DFT results

Compound & Symmetry & System & Theory & Remark & Result & experiment \\
\hline
Ir2 Ni1 Se4 & C2/m & [001] axis strained uniaxially by -2.4% & HSE & - & DOS within ~0.2 eV of E$_F$ 0.470 states/eV per atom & - \\
Co4 Ni1 Ru1 & Amm2 & - & GGA-PBEsol & - & DOS within ~0.2 eV of E$_F$ 1.165 states/eV per atom; degree of spin polarisation around E$_F$ -16.60 %; maximum local spin moment 1.686 Bohr magnetons & - \\
YPd & Cmcm & - & r²SCAN & - & DOS within ~0.2 eV of E$_F$ 0.652 states/eV per atom; average v$_F$ 4.956 10⁵ m/s; G$_H$ 28.10 GPa; E$_{VRH}$ 76.27 GPa; ν$_{VRH}$ 0.357; aggregate compressional wave velocity V$_P$ 4.167 km/s & - \\
TaS & I41md & - & r²SCAN & - & DOS within ~0.2 eV of E$_F$ 0.462 states/eV per atom; average v$_F$ 5.400 10⁵ m/s; G$_H$ 101.6 GPa; E$_{VRH}$ 262.5 GPa; elastic stiffness c11 349.6 GPa; elastic stiffness c12 156.7 GPa & - \\
Fe7 Mn3 & P3m1 & +6.75% shear, axes [0001] and [11-20] & r²SCAN & - & DOS within ~0.2 eV of E$_F$ 1.223 states/eV per atom; E$_{strain}$ 23.38 meV per atom; shear stress σ$_s$ 10.53 GPa & - \\
Co2 Cu1 Zr3 & Cmmm & - & optB88-vdW & - & DOS within ~0.2 eV of E$_F$ 0.986 states/eV per atom & - \\
As2 Ba1 Sb1 & C2/m & - & r2SCAN+D3(BJ) & - & DOS within ~0.2 eV of E$_F$ 0.050 states/eV per atom & - \\
Ba1 Hg1 In1 & P6$_3$/mmc & - & GGA-PBEsol & doubtful & DOS within ~0.2 eV of E$_F$ 0.603 states/eV per atom & - \\
Hf2 O1 & P4$_2$/mnm & - & r²SCAN & - & DOS within ~0.2 eV of E$_F$ 0.393 states/eV per atom & - \\
Nb2 Ni2 Zn3 & C2/m & - & MS-PBEl & - & DOS within ~0.2 eV of E$_F$ 0.639 states/eV per atom & - \\
Al1 Pd2 Pt1 & P4/mmm & - & r²SCAN & - & DOS within ~0.2 eV of E$_F$ 0.756 states/eV per atom; average v$_F$ 3.825 10⁵ m/s; G$_H$ 69.96 GPa; E$_{VRH}$ 188.4 GPa; elastic stiffness c11 257.7 GPa; elastic stiffness c12 178.1 GPa & - \\
C2 Ta3 & Cmcm & - & optPBE-vdW & - & DOS within ~0.2 eV of E$_F$ 0.387 states/eV per atom & - \\
Ag2 Au1 In2 & I4mm & - & HSE & doubtful: the k-mesh, or the interpolation on it, may be too coarse & DOS within ~0.2 eV of E$_F$ 0.295 states/eV per atom & - \\
Co1 Mn2 Ni6 & C2/m & - & GGA-PBEsol & - & DOS within ~0.2 eV of E$_F$ 1.400 states/eV per atom; degree of spin polarisation around E$_F$ 0.51 %; maximum local spin moment 2.770 Bohr magnetons & - \\
Ta5W3 & Im-3m & - & r²SCAN & - & DOS within ~0.2 eV of E$_F$ 0.889 states/eV per atom & - \\
Co1 V1 & Pm-3m & - & GGA-PBEsol & - & DOS within ~0.2 eV of E$_F$ 1.083 states/eV per atom; average v$_F$ 2.575 10⁵ m/s; degree of spin polarisation around E$_F$ 67.52 %; maximum local spin moment 1.177 Bohr magnetons & - \\
Ag1 Au1 Ga4 Pt2 & Pm & - & vdW-DF3-opt2 & - & DOS within ~0.2 eV of E$_F$ 0.274 states/eV per atom & - \\
RbMnS2 & I-4m2 & - & GGA-PBEsol & not the ground state & DOS within ~0.2 eV of E$_F$ 0.469 states/eV per atom; average v$_F$ 2.841 10⁵ m/s; degree of spin polarisation around E$_F$ 98.09 %; G$_H$ 17.83 GPa; E$_{VRH}$ 46.06 GPa; elastic stiffness c11 60.84 GPa & - \\
Pt2 S2 Se4 Sn1 & P3m1 & +2.4% strain along [1-100], no Poisson relaxation & r2SCAN+D3(BJ) & doubtful: the average over energy may be far from the value at the Fermi level itself, and can even change the other way & DOS within ~0.2 eV of E$_F$ 0.095 states/eV per atom & - \\
Cr1 Ge1 Mn1 V1 & F-43m & [110] axis strained uniaxially by -2.4% & r²SCAN & doubtful & DOS within ~0.2 eV of E$_F$ 0.527 states/eV per atom; average v$_F$ 2.479 10⁵ m/s; degree of spin polarisation around E$_F$ -99.40 %; maximum local spin moment 1.822 Bohr magnetons; E$_{strain}$ 5.445 meV per atom; tension-positive uniaxial stress -5.929 GPa & - \\
S1 Sn1 Te1 & P2/m & - & rVV10 & - & DOS within ~0.2 eV of E$_F$ 0.288 states/eV per atom & - \\
Cu2 Se3 & R-3m & - & rMS-RPBEl & - & DOS within ~0.2 eV of E$_F$ 0.546 states/eV per atom & - \\
Zr3Ti3Sn2Ga & P-62m & - & r²SCAN & - & DOS within ~0.2 eV of E$_F$ 0.742 states/eV per atom & - \\
Heusler MnCo2Si & Fm-3m & - & GGA-PBEsol & - & DOS within ~0.2 eV of E$_F$ 0.302 states/eV per atom; average v$_F$ 5.132 10⁵ m/s; degree of spin polarisation around E$_F$ 97.57 %; G$_H$ 120.2 GPa; E$_{VRH}$ 309.9 GPa; elastic stiffness c11 350.1 GPa & - \\
Ru2Co5Ni3 & P3m1 & - & BEEF-vdW & - & DOS within ~0.2 eV of E$_F$ 1.203 states/eV per atom; degree of spin polarisation around E$_F$ -38.27 %; maximum local spin moment 1.766 Bohr magnetons & - \\
Ni1 Ru2 Sn1 & P4/mmm & - & LDA & - & DOS within ~0.2 eV of E$_F$ 0.699 states/eV per atom; average v$_F$ 3.537 10⁵ m/s; G$_H$ 110.8 GPa; E$_{VRH}$ 289.6 GPa; elastic stiffness c11 441.8 GPa; elastic stiffness c12 89.11 GPa & - \\
Co1 Cu1 Ir1 W1 & F-43m & at a pressure of 6 GPa & PBEsol+SOC & - & DOS within ~0.2 eV of E$_F$ 0.638 states/eV per atom; maximum local spin moment 0.866 Bohr magnetons; largest single-atom μ$_{orb}$ (magnitude) 0.028 Bohr magnetons & - \\
Ta2 V3 W1 & R-3m & biaxially strained by +1% in the (11-20) plane & LDA & doubtful: the average over energy may be far from the value at the Fermi level itself, and can even change the other way & DOS within ~0.2 eV of E$_F$ 0.540 states/eV per atom & - \\
Bi2 Fe1 O6 Ru1 & P4/mmm & at a pressure of 20 GPa & r2SCAN+rVV10 & doubtful: the run may have ended in a false, metastable or unconverged electronic or spin state & DOS within ~0.2 eV of E$_F$ 0.817 states/eV per atom; degree of spin polarisation around E$_F$ -25.77 %; maximum local spin moment 1.181 Bohr magnetons & - \\
TaTiN & P4/nmm & - & LAK & - & DOS within ~0.2 eV of E$_F$ 0.622 states/eV per atom & - \\
Ag2 Cu1 In3 & P3m1 & - & vdW-DF & - & DOS within ~0.2 eV of E$_F$ 0.325 states/eV per atom & - \\
Mn1 Sn2 & I4/mcm & - & mBEEF & - & DOS within ~0.2 eV of E$_F$ 0.680 states/eV per atom; degree of spin polarisation around E$_F$ -39.34 %; maximum local spin moment 3.695 Bohr magnetons & ordered moment 2.36 μB (CuAl2 (C16) type, for Mn, 77 K, neutron diffraction) \\